First-principles data

With LAK on r2SCAN geometries, we obtain for an O atom (bonded to 2 In, 1 Ga and 1 Zn; to 2 In and 1 Ga without the defect; 2.79 Å from the defect) at an O vacancy holding one H (charge -1; as H on metal; the missing O was bonded to 1 In, 1 Ga and 1 Zn; nearest metals Zn at 1.6 Å, In at 2.0 Å, Ga at 2.5 Å, Zn at 3.1 Å and Zn at 3.5 Å) in amorphous phase of InGaZnO4 (270 K/ps quench) (remark: such values missed their lab check; a learned potential made the glass; it may ionize in a larger cell; metals trap two of the electrons, and in HSE06 such forms are almost never as stable as charge +1; includes a lasting rearrangement of the glass) a ¹⁷O QCC (C_Q) of 3.71 MHz.
Calculations on an O atom (bonded to 2 Ga and 1 Zn; to 3 Ga and 1 Zn without the defect; 2.90 Å from the defect) at an O vacancy (charge 0; the missing O was bonded to 3 Ga; nearest metals Ga at 1.4 Å, Ga at 1.5 Å, Ga at 2.1 Å, Ga at 3.2 Å and Ga at 3.3 Å) in non-crystalline Ga-Zn oxide of metal composition Ga:Zn = 5:1 with HSE06 on r2SCAN geometries (remark: such values missed their lab check; a learned potential made the glass) yield a ¹⁷O QCC (C_Q) of 3.56 MHz.
With HSE06 on r2SCAN geometries, we obtain for an O atom (bonded to 1 In, 1 Ga and 2 Zn; 2.99 Å from the defect) at an O vacancy holding two H (charge 0; as two H on metals; the missing O was bonded to 2 In and 2 Zn; nearest metals Zn at 2.0 Å, In at 2.1 Å, In at 2.2 Å, Zn at 2.5 Å and Zn at 3.4 Å) in amorphous phase of In-Ga-Zn-O with 2:1:1 cation stoichiometry (remark: such values missed their lab check; a learned potential made the glass) a ¹⁷O QCC (C_Q) of -1.23 MHz.
With r2SCAN meta-GGA, we obtain for an O atom (bonded to 4 Zn; 3.61 Å from the defect) at an O vacancy holding one H (charge +1; as H on metal; the missing O was bonded to 1 In and 4 Zn; nearest metals Zn at 1.8 Å, Zn at 2.2 Å, In at 2.2 Å, Zn at 2.6 Å and Zn at 2.7 Å) in non-crystalline In-Zn oxide of metal composition In:Zn = 1:5 (remark: such values missed their lab check; a learned potential made the glass) a ¹⁷O QCC (C_Q) of 3.21 MHz and an EFG asymmetry parameter η of 0.68.
With HSE06 on r2SCAN geometries, we obtain for an O atom (bonded to 3 In; 2.77 Å from the defect) at an O vacancy holding one H (charge +1; as H on metal; the missing O was bonded to 1 In and 2 Ga; nearest metals Ga at 1.8 Å, Ga at 2.2 Å, In at 2.3 Å, In at 3.2 Å and Ga at 3.2 Å) in non-crystalline In-Ga oxide of metal composition In:Ga = 3:1 (remark: such values missed their lab check; a learned potential made the glass) a ¹⁷O QCC (C_Q) of 6.20 MHz.
Calculations on an O atom (bonded to 4 Zn; to 5 Zn without the defect; 3.94 Å from the defect) at an O vacancy holding one H (charge -1; as H on metal; the missing O was bonded to 4 Zn; nearest metals Zn at 1.8 Å, Zn at 1.8 Å, Zn at 2.2 Å, Zn at 2.7 Å and Zn at 3.3 Å) in non-crystalline Ga-Zn oxide of metal composition Ga:Zn = 1:5 with r2SCAN meta-GGA (remark: such values missed their lab check; a learned potential made the glass; metals trap two of the electrons, and in HSE06 such forms are almost never as stable as charge +1; the sign means little, as η is near 1) yield a ¹⁷O QCC (C_Q) of -1.96 MHz and an EFG asymmetry parameter η of 0.91.
With HSE06 on r2SCAN geometries, we obtain for an O atom (bonded to 1 In, 2 Ga and 1 Zn; 3.19 Å from the defect) at an O vacancy holding one H (charge +1; as H on metal; the missing O was bonded to 1 Ga and 3 Zn; nearest metals Zn at 1.7 Å, Zn at 1.9 Å, Zn at 2.1 Å, Ga at 2.7 Å and In at 3.5 Å) in amorphous phase of In-Ga-Zn-O with 1:2:1 cation stoichiometry (remark: such values missed their lab check; a learned potential made the glass) a ¹⁷O QCC (C_Q) of 1.45 MHz.
With r2SCAN meta-GGA, we obtain for an O atom (bonded to 4 Ga; 3.65 Å from the defect) at an O vacancy (charge +2; the missing O was bonded to 3 Ga; nearest metals Ga at 2.1 Å, Ga at 2.4 Å, Ga at 3.0 Å, Ga at 3.2 Å and Ga at 3.5 Å) in amorphous Ga2O3 (remark: such values missed their lab check; a learned potential made the glass; the structure isn't a minimum in HSE06; includes a lasting rearrangement of the glass) a ¹⁷O QCC (C_Q) of 2.04 MHz and an EFG asymmetry parameter η of 0.36.
Calculations on an O atom (bonded to 3 In; 3.86 Å from the defect) at interstitial H (charge +1; as a hydroxyl; nearest metals Zn at 2.5 Å, In at 2.6 Å, Ga at 2.6 Å, In at 2.7 Å and In at 3.0 Å) in amorphous phase of In-Ga-Zn-O with 4:1:1 cation stoichiometry with LAK on r2SCAN geometries (remark: such values missed their lab check; a learned potential made the glass; the sign means little, as η is near 1) yield a ¹⁷O QCC (C_Q) of 4.70 MHz.
With LAK on r2SCAN geometries, we obtain for an O atom (bonded to 2 In and 2 Zn; 2.92 Å from the defect) at an O vacancy holding two H (charge +2; as one H on metal and a hydroxyl; the missing O was bonded to 1 In and 3 Zn; nearest metals Zn at 2.0 Å, Zn at 2.0 Å, In at 2.1 Å, Zn at 2.4 Å and Zn at 3.6 Å) in amorphous In-Ga-Zn oxide (In:Ga:Zn = 1:1:2) (remark: such values missed their lab check; a learned potential made the glass) a ¹⁷O QCC (C_Q) of -3.04 MHz.
Calculations on an O atom (bonded to 1 In, 1 Ga and 2 Zn at 1.84 to 2.27 Å) in amorphous phase of In-Ga-Zn-O with 2:2:1 cation stoichiometry (defect-free, quenched sample 4) with HSE06 on r2SCAN geometries (remark: such values missed their lab check; a learned potential made the glass) yield a ¹⁷O QCC (C_Q) of 2.20 MHz.
Calculations on an O atom (bonded to 1 In, 2 Ga and 1 Zn; 3.54 Å from the defect) at an O vacancy holding two H (charge 0; as two H on metals; the missing O was bonded to 1 Ga and 3 Zn; nearest metals Ga at 1.8 Å, Zn at 2.0 Å, Zn at 2.2 Å, Zn at 2.2 Å and Ga at 3.0 Å) in amorphous phase of In-Ga-Zn-O with 1:3:2 cation stoichiometry with r2SCAN meta-GGA (remark: such values missed their lab check; a learned potential made the glass) yield a ¹⁷O QCC (C_Q) of 4.28 MHz and an EFG asymmetry parameter η of 0.42.
With LAK on r2SCAN geometries, we obtain for an O atom (bonded to 3 In; 3.89 Å from the defect) at an O vacancy holding one H (charge -1; as H on metal; the missing O was bonded to 1 In, 1 Ga and 1 Zn; nearest metals Ga at 1.8 Å, Zn at 2.0 Å, In at 2.5 Å, Zn at 3.0 Å and Zn at 3.3 Å) in amorphous phase of In-Ga-Zn-O with 2:1:2 cation stoichiometry (remark: such values missed their lab check; a learned potential made the glass; it may ionize in a larger cell; metals trap two of the electrons, and in HSE06 such forms are almost never as stable as charge +1; includes a lasting rearrangement of the glass) a ¹⁷O QCC (C_Q) of 4.37 MHz.
Calculations on an O atom (bonded to 1 In, 2 Ga and 1 Zn; 2.79 Å from the defect) at an O vacancy holding one H (charge +1; as H on metal; the missing O was bonded to 1 In, 1 Ga and 2 Zn; nearest metals Zn at 1.8 Å, Zn at 2.1 Å, In at 2.5 Å, Ga at 2.9 Å and Zn at 3.4 Å) in amorphous phase of In-Ga-Zn-O with 4:2:3 cation stoichiometry with r2SCAN meta-GGA (remark: such values missed their lab check; a learned potential made the glass) yield a ¹⁷O QCC (C_Q) of 2.26 MHz and an EFG asymmetry parameter η of 0.70.
Calculations on an O atom (bonded to 1 In and 3 Zn; 3.88 Å from the defect) at an O vacancy (charge +2; the missing O was bonded to 3 In and 2 Zn; nearest metals Zn at 2.2 Å, In at 2.4 Å, In at 2.4 Å, Zn at 2.4 Å and In at 2.6 Å) in non-crystalline In-Zn oxide of metal composition In:Zn = 1:2 with LAK on r2SCAN geometries (remark: such values missed their lab check; a learned potential made the glass) yield a ¹⁷O QCC (C_Q) of -2.99 MHz.
Calculations on an O atom (bonded to 3 In and 1 Zn; 3.34 Å from the defect) at interstitial H (charge +1; as a hydroxyl; nearest metals Zn at 2.4 Å, In at 2.7 Å, In at 2.7 Å, Zn at 2.8 Å and In at 2.9 Å) in non-crystalline In-Zn oxide of metal composition In:Zn = 2:1 with HSE06 on r2SCAN geometries (remark: such values missed their lab check; a learned potential made the glass; includes a lasting rearrangement of the glass) yield a ¹⁷O QCC (C_Q) of 3.91 MHz.